When neutral S on the Ag site (SAg) in KMgAgS2 [No. 13] (simulation box of 40 atoms) is calculated with r²SCAN, the mean radial shift ⟨Δr⟩ of the defect's first neighbours (negative if inward) is 0.062 angstrom and the max. displacement of host atoms is 0.502 angstrom.
When neutral Zr on the Ru site (ZrRu) in ZrRuIrAl [No. 216] (simulation box of 32 atoms) is calculated with r²SCAN, the mean radial shift ⟨Δr⟩ of the defect's first neighbours (negative if inward) is 0.080 angstrom and the max. displacement of host atoms is 0.096 angstrom.
We ran HSE06 on a neutral vacancy on the Se sublattice (VSe) (site 1 of 2) in ordered ZnS0.75Se0.25 [No. 8] (simulation box of 32 atoms) and found that its mean radial shift ⟨Δr⟩ of the defect's first neighbours (negative if inward) is -0.233 angstrom and its max. displacement of host atoms is 0.622 angstrom.
When neutral Gd on the In site (GdIn) in L21 GdAu2In (simulation box of 32 atoms) is calculated with GGA-PBEsol, the mean radial shift ⟨Δr⟩ of the defect's first neighbours (negative if inward) is -0.049 angstrom and the max. displacement of host atoms is 0.085 angstrom.
When a neutral vacancy on the Sb sublattice (VSb) (site 3 of 5) in Ga4Al6P5Sb5 [No. 1] (simulation box of 40 atoms) is calculated with r²SCAN, the mean radial shift ⟨Δr⟩ of the defect's first neighbours (negative if inward) is -0.083 angstrom and the max. displacement of host atoms is 0.465 angstrom.
We ran r²SCAN on a neutral In vacancy in Ag6InAl [R-3] (32-atom cell) and found that its mean radial shift ⟨Δr⟩ of the defect's first neighbours (negative if inward) is -0.064 angstrom and its max. displacement of host atoms is 0.154 angstrom.
When a neutral vacancy on the Ag sublattice (VAg) (site 1 of 5) in Ag5In3 [No. 156] (simulation box of 32 atoms) is calculated with r²SCAN, the mean radial shift ⟨Δr⟩ of the defect's first neighbours (negative if inward) is -0.040 angstrom and the max. displacement of host atoms is 0.089 angstrom.
When neutral Se on the Te site (SeTe) (site 4 of 5) in InSb3SeTe5 [No. 160] (simulation box of 40 atoms) is calculated with r2SCAN+D3(BJ), the mean radial shift ⟨Δr⟩ of the defect's first neighbours (negative if inward) is -0.048 angstrom and the max. displacement of host atoms is 0.092 angstrom.